Simulation summary

* KSrCO3F [P-6m2], ε_biax = +2% in the (0001) plane, all other strains zero: DFT-PBE mean distance to the nearest neighbour 1.856 Å, shortest distance from Sr to its first shell of neighbours 2.383 Å, longest distance from Sr to its first shell of neighbours 2.730 Å